{"formula": "cubic Cu", "sg": "Fm-3m", "case": "lead as a solute on the (111) face, unreconstructed, with the A step (close-packed, with a square microfacet), on the vicinal (557) surface with terraces 12.4 Å wide, one Pb per 7.6 Å of step, with Pb in place of a top-layer Cu atom at the step's foot", "xc": "PBEsol", "remark": "converged only to about 0.04 eV", "change in work function (Φ − Φ_clean) [eV]": -0.04}
{"formula": "(0001)-oriented α-Al2O3 with a hydroxylated surface (15.3 bridging OH sites/nm²)", "case": "band of the Mo-F stretch of F bonded to Mo (mixed with the Al-O stretch of OH bonded to two Al; one mode per cell) at the reacting site before the step O-H* + (O)2MoF4* → (O)3MoF3* + HF (earlier: MoF6 binds at O-H and loses F as HF, then the grafted group loses F as HF to another O-H), 1.4 nm² cell", "xc": "r2SCAN+rVV10", "remark": "not checked against measurements; less sure, as it couples to atoms that were held", "absolute IR intensity A per cell (E-field perpendicular to the surface) [km/mol]": 0.3}
{"formula": "In-Zn-O in the amorphous phase (In:Zn at. ratio 1:5)", "case": "Zn atom (bonded to 4 O at 1.91 to 2.04 Å) (the lower in coupling of 2 such), defect-free, quenched sample 4", "xc": "r2SCAN with semicore states", "remark": "such values missed their lab check; a learned potential made the glass", "zinc-67 quadrupolar coupling C_Q [MHz]": 16.1}
{"formula": "180° polarization domain wall on the (100) plane of orthorhombic ZrO2 (space group No. 29, Pca2_1)", "case": "with the tetragonal pattern kept and the polar layers shifted by half a cell, strained across the polar axis by 0% along a and -3% along b", "xc": "PBEsol", "remark": "not checked against measurements; the functionals may have ended in unlike forms of the wall", "σDW [mJ/m²]": 472.9}
{"formula": "CuAu-type In0.5Ga0.5As", "case": "vacancy-Zn pair (V_As–Zn_Ga), In and Ga in alternate (001) planes (the real alloy is mostly random), charge 0", "xc": "r²SCAN", "remark": "the vacancy's electrons may be shared out unevenly", "mean Bader charge on 2 As atoms at 2.9 Å from the defect centre [e]": -0.72, "mean Bader charge on 2 In atoms at 3.0 Å from the defect centre [e]": 0.50, "QTAIM charge of a single As atom 3.1 Å away from the defect centre [e]": -0.72, "QTAIM charge of a single Ga atom 3.9 Å away from the defect centre [e]": 0.60, "mean Bader charge on 2 As atoms at 4.2 Å from the defect centre [e]": -0.67, "mean Bader charge on 2 Ga atoms at 4.2 Å from the defect centre [e]": 0.68}
{"formula": "H3O⁺-promoted hydrolysis of the Si–N bond of the Si3N4 model cluster SiF3-N(SiH3)2 in water", "case": "2 further explicit waters, etchant at 1 mol/L, associative path", "xc": "LC-ωPBE-D3(BJ)/SMD//B3LYP-D4", "remark": "this method missed its lab check; the change with temperature is unreliable; ωB97M-V's Si-N barriers are far below those from measured etch rates", "per-bond log10 TST rate (rate in s⁻¹) for 1 M etchant at T = 80 °C": 0.8, "per-bond log10 TST rate (rate in s⁻¹) for 1 M etchant at T = 160 °C": 1.1}
{"formula": "reaction Zr(OH)3-OZr(OH)3 + CH3COOH (aq, Zr-O cleavage, ZrO2 cluster model)", "case": "3 further explicit waters, etchant at 1 mol/L, a path on which the metal first binds the new group", "xc": "ωB97M-V/C-PCM//B3LYP-D4", "remark": "this method missed its lab check; the change with temperature is unreliable; the metal has fewer neighbors than in many solids, so may react far more easily than its film; the metal may hold too few waters; ωB97M-V's barriers on metals are below measured ones; forms with a further bridge, which can be much lower, were left out", "per-bond log10 TST rate (rate in s⁻¹) for 1 M etchant at T = 80 °C": 3.8}
{"formula": "[Au(SO4)(OH)(H2O)2] species in an aqueous medium", "case": "square planar, singlet, ligand bound by 1 sulfuryl O; ligand, in any protonation state: sulfate", "xc": "B3LYP-D4/C-PCM with no outer waters", "O–H bond length of the H with the most positive partial charge [Å]": 0.978, "ZPE [kJ/mol]": 216.3, "gold coordination number (CN)": 4}
{"formula": "hexagonal GaN", "case": "Be in an interstitial position, charge +2, C3v symmetry, local vibrational mode: the 3rd highest of 3, 2-fold degenerate, in a phonon gap", "xc": "HSE06 at r2SCAN's lattice", "remark": "its lab check passed, but had no case like this", "harmonic wavenumber [1/cm]": 448}
{"formula": "a CuInP2S6-type monolayer of CuInP2Se6", "case": "at -2% biaxial strain, uniform polarization reversal at fixed lattice, at the transition state", "xc": "r2SCAN+rVV10", "remark": "not checked against measurements", "d_min(In–Se) for In with CN = 6 [Å]": 2.72, "longest In–Se bond length (6-fold coordinated In) [Å]": 2.81, "d_min(Cu–Se) for Cu with CN = 6 [Å]": 2.51, "longest Cu–Se bond length (6-fold coordinated Cu) [Å]": 3.03}
{"formula": "monoclinic HfO2", "case": "vacancy-Si pair (V_O–Si_Hf), on the O site with 3 Hf neighbours at a mean 2.08 Å, net spin 0 μB at charge -2 and 1 μB at charge -3, in a metastable form at charge -2", "xc": "HISS + one-dimensional multiphonon theory with HSE06 coupling", "remark": "it has rearranged away from the named sites; one charge is never the lowest (negative U); such values missed their lab check badly, and real capture can be far faster", "electron capture cross section by direct multiphonon emission at 300 K for the defect in charge state -2 [cm²]": 2.3e-20}
{"formula": "lone Ta adatom at a step of Al(100) whose edge runs along a close-packed row", "xc": "RPBE", "remark": "the same calculation in r2SCAN+rVV10 missed its lab check on barriers; the adatom is metastable, as it's lower once it enters or rearranges the surface; it may sink or react before it hops", "hop barrier for an adatom attached at the step's foot, moving along the step [eV]": 0.271, "Ea for step descent by hopping (initial state at the upper step edge) [eV]": 1.850, "step-edge exchange barrier for downward transport, referenced to the adatom at the upper edge [eV]": 0.011}
{"formula": "cubic PtAl2", "sg": "Fm-3m", "case": "fluorite-type structure, in biaxial tension in (100), equal strains in the plane, free along its normal", "xc": "r²SCAN", "dilatation (V − V0)/V0 at ε_biaxial = 0.8% [%]": 0.6, "dilatation (V − V0)/V0 at ε_biaxial = 2% [%]": 1.6, "dilatation (V − V0)/V0 at ε_biaxial = 4% [%]": 3.6, "dilatation (V − V0)/V0 at ε_biaxial = 6% [%]": 5.8, "dilatation (V − V0)/V0 at ε_biaxial = 8% [%]": 8.2, "dilatation (V − V0)/V0 at ε_biaxial = 10% [%]": 10.8}
{"formula": "layered hexagonal (held flat) ZnO with Li on 4.17% of the cation sites and compensating vacancies on 2.08% of the O sites", "case": "stress-free, one quasi-random Zn46Li2O47 cell", "xc": "PBEsol", "remark": "not checked against measurements", "total energy difference with respect to the wurtzite phase [meV per formula unit]": 101.8}
{"formula": "monoclinic HfO2(010) slab contacted on both sides by TiN(001)", "case": "Ti atom (bonded to 4 N at 2.02 to 2.10 Å and 1 O at 2.35 Å; 2.2 Å from the defect's centre; in the electrode's outer plane) at an N vacancy (in the electrode's outer plane) in a stack", "xc": "PBEsol ΔSCF on r2SCAN geometries", "remark": "atoms' shifts narrowly missed their lab check; one small model of the interface; the stack has a lower, rebuilt form", "Ti 2p3/2 BE (vs. EF, calibrated to one measured line) [eV]": 455.19, "shift in the titanium 2p binding energy from its average in the interior of the electrode in the structure without the defect [eV]": -0.33, "Ti 2p initial-state shift with respect to the average binding energy in the electrode interior of the defect-free stack [eV]": -0.29, "final-state contribution to the Ti 2p core-level shift relative to the mean line inside the electrode without the defect [eV]": -0.04}
{"formula": "Ga-Zn-O in the amorphous phase (Ga:Zn at. ratio 1:5)", "case": "Zn atom (bonded to 4 O; 3.07 Å from the defect) at an O vacancy holding one H (charge +1; as H on metal; the missing O was bonded to 5 Zn; nearest metals Zn at 1.9 Å, Zn at 2.3 Å, Zn at 2.3 Å, Zn at 2.4 Å and Zn at 2.7 Å)", "xc": "HSE06 on r2SCAN geometries", "remark": "such values missed their lab check; a learned potential made the glass", "zinc-67 quadrupolar coupling C_Q [MHz]": 19.3}
{"formula": "NbN", "sg": "P-6m2", "case": "Ni migration by the vacancy mechanism, on N's site, paired with a vacancy of N", "xc": "PBEsol on r2SCAN geometries", "remark": "not checked against measurements; activation energies built on it missed their lab check", "migration barrier within the (001) plane [eV]": 2.46, "Em (3D), upper bound [eV]": 5.53, "energy of the highest solute–vacancy exchange transition state above the lowest-energy solute–vacancy pair [eV]": 0.50}
{"formula": "In-Zn-O in the amorphous phase (In:Zn at. ratio 1:3)", "case": "metal with a share of the trapped electrons at an O vacancy holding one H (charge -1; with two electrons trapped on metals)", "xc": "r2SCAN ΔSCF", "remark": "not checked against measurements; a learned potential made the glass; most sites may ionize in a larger cell; some sites aren't minima in HSE06; some sites include a lasting rearrangement of the glass; most sites are probably less stable than at charge +1", "1-standard-deviation spread of the In 3d XPS chemical shift over the 21 sites at which that atom is indium [eV]": 0.20, "1-standard-deviation spread of the Zn 2p XPS chemical shift over the 25 sites at which that atom is zinc [eV]": 0.22}
{"formula": "the reaction Al(C2H5)(acac)* → Al(C2H5)* + acac* on Al/Ru-terminated RuAl(110)", "case": "acac: acetylacetonate", "xc": "optB88-vdW//rev-vdW-DF2", "remark": "the same calculation in rev-vdW-DF2 missed its lab check; DFT didn't follow the whole path", "activation energy from the adsorbed reactant [eV]": 0.84}
{"formula": "monoclinic InGaZnO4", "sg": "P2/m", "case": "Sn-N pair (Sn_Ga–N_O), with its cations ordered, on the O site with 2 Ga + 2 Zn neighbours at a mean 2.03 Å, net spin 1 μB at charge +3 and 0 μB at charge +2", "xc": "HISS", "remark": "one charge is never the lowest (negative U); the pair isn't bound at some charges; such values missed their lab check", "emission linewidth at 0 K for electron capture by the +3 charge state [eV]": 0.54}
{"formula": "oxygen vacancy near the a-La2O3/a-HfO2 interface", "case": "0.4 Å into the amorphous HfO2 from interface 2, at a site bonded to 3 Hf + 1 La", "xc": "HSE06", "remark": "one site in one model; a metastable level; the glass itself may hold the carrier; not converged with the cell's size; a lower structure may be missing; this method missed its lab check; includes rebonding", "vertical defect level above the valence band edge of amorphous La2O3, charge state +1 to +2 [eV]": 2.07, "relaxation energy after the vertical transition from charge +1 to +2 [eV]": 1.75, "mass-weighted atomic displacement on charge capture or emission, ΔQ (+2/+1) [amu^½ Å]": 9.8}
{"formula": "zinc blende AlN co-doped with 16.7% Mg and 16.7% Sn on the cation sites", "case": "stress-free, one quasi-random Al32Mg8Sn8N48 cell", "xc": "HSE06 on r2SCAN+rVV10 geometries", "remark": "not checked against measurements", "valence band offset relative to the wurtzite phase (anion-aligned) [eV]": -0.29, "CBM offset from the wurtzite phase with alignment at the anions [eV]": 0.02}
{"formula": "single platinum adatom at the B-type step edge, with its triangular microfacet, on silver (111)", "xc": "transition-state theory on r2SCAN+rVV10", "remark": "this method missed its lab check on barriers; the adatom is metastable, as it's lower once it enters or rearranges the surface", "hop frequency per pathway for crossing the descending step at 25 °C [s⁻¹]": 0.0031, "hop frequency per pathway for crossing the descending step at 100 °C [s⁻¹]": 2.8, "hop frequency per pathway for crossing the descending step at 250 °C [s⁻¹]": 6600, "hop frequency per pathway for crossing the descending step at 400 °C [s⁻¹]": 490000}
{"formula": "amorphous InGaZnO_x (In/Ga/Zn molar ratio 2/1/3)", "case": "O atom (neighbours Ga at 1.92 Å (which has 5 O), Zn at 1.98 Å (5 O), Zn at 1.98 Å (4 O), Ga at 2.14 Å (4 O); 2.7 Å from the defect) at an O vacancy (charge 0; the missing O was bonded to 1 In, 1 Ga and 2 Zn; nearest metals Ga at 1.7 Å, In at 1.9 Å, Zn at 2.0 Å, Zn at 2.6 Å and Ga at 2.8 Å)", "xc": "LAK with a full core hole on r2SCAN geometries", "remark": "such values missed their lab check; a learned potential made the glass; it may ionize in a larger cell", "defect-induced shift of the same atom's O K-edge onset [eV]": -0.01, "O K-edge XANES centroid shift (same atom, with defect minus without) [eV]": 0.13}